Calculated properties

Crystal	Symmetry	System	Method	Remark	Bulk modulus [GPa]
LiNbPtZn	F-43m, #216	-	GGA-PBEsol	-	164
In4BAs4Sb	R3m, #160	-	MACE-MPA-0 (machine-learned potential)	-	56
MgZrPdHg	F-43m, #216	-	r²SCAN	-	114
Pb2TiTaO6	P4/mmm, #123	-	PET-OMat-S (machine-learned potential)	-	172
HfAuGa	P-62m, #189	-	MACE-MPA-0 (machine-learned potential)	-	139
quadruple perovskite YCr4Cu3O12	-	-	GGA-PBEsol	-	241
Cs5AuO2Te	P4/mmm, #123	-	GGA-PBEsol	-	21
ThBi	P6_3/mmc, #194	-	SOGGA11	-	70
In4GaYN6	P3, #143	-	GFN1-xTB (tight binding)	-	56
SrLiP	P63/mmc	on the lattice of SrLiAs	WC	-	36
Co2PtAl4	Imm2, #44	-	EAM (force field)	doubtful: it relaxed to a cell whose proportions differ from the given one's by over 8%	121
SrNiSn2Ge	I4mm	-	r²SCAN	-	70
TaW3Ir2	Cmmm, #65	-	r²SCAN	-	316
TaMnPd6	P4/mmm, #123	10 GPa	r²SCAN	-	239
TaAu3	P-6m2, #187	-	GGA-PBEsol	-	181
K2PbHfSe4	P2/m, #10	-	PET-OMat-S (machine-learned potential)	-	34
Pd3Ni3Cd2	Pmmm, #47	-	GGA-PBEsol	-	167
Y2Zn2Cd	P4/mbm	-	r²SCAN	-	66
Ti4VIn3	I4/mmm, #139	-	GGA-PBEsol	-	120
Ti3Ni2Cu	P-3m1, #164	-	EAM (force field)	-	125
Cd2Zn2SeTe3	Fmm2	-	Stillinger-Weber (force field)	-	53
Ni7Pt2	P-62m, #189	-	MACE-MPA-0 (machine-learned potential)	-	203
YPdAu4	Cmcm, #63	-	GGA-PBEsol	-	147
MoNi3	Pm-3n, #223	-	r²SCAN	-	249
MgZn5S6	C222, #21	-	PET-MAD-S 1.6 (machine-learned potential)	-	72
RhCo2Ir2Al5	P4/mmm, #123	-	HSE	doubtful	191
Fe6GaGe2	P-62m, #189	-	GGA-PBEsol	-	170
MnPd2PtNi4	P4/mmm, #123	-	MACE-MPA-0 (machine-learned potential)	-	177
Sr4AuCu3	Pmm2, #25	-	PET-OMat-S (machine-learned potential)	-	30
AgAl2AsSe2	I-4m2, #119	-	r²SCAN	-	64
Rb2LiAuH6	I4/mmm, #139	-	MACE-MPA-0 (machine-learned potential)	-	15
Ni2AuAgPb4	P2/m, #10	lattice parameters set to Ni2AuAgSn4 values	GGA-PBEsol	-	135